Calculated properties

rhombohedral Ge9 Pb1 [R3m, no. 160] was studied in MACE-MPA-0 (machine-learned potential), where its B_0 equals 63 GPa.
tetragonal Al1 As4 Ga4 N1 [I-4m2, no. 119] was studied in SevenNet-l3i5 (machine-learned potential), where its B_0 equals 66 GPa.
Within PBE+D3(BJ), trigonal Ga4 S1 Se2 Te1 [P3m1, no. 156] is found to have a B_0 of 31 GPa.
cubic Ge1 Ti1 [F-43m, no. 216] (keeping the PbGe lattice) was studied in PBE, where its B_0 equals 14 GPa.
cubic Fe1 Ru1 [Pm-3m, no. 221] was studied in PBE, where its B_0 equals 216 GPa.
Within LDA, cubic Au1 N1 Sc3 [Pm-3m, no. 221] is found to have a B_0 of 140 GPa.
Within PET-OMAD-S (machine-learned potential), Hg6S3Te2Se [P31m] is found to have a B_0 of 48 GPa.
Within PET-OMat-S (machine-learned potential), monoclinic Al4 As1 Ga4 N7 [Pm, no. 6] is found to have a B_0 of 150 GPa.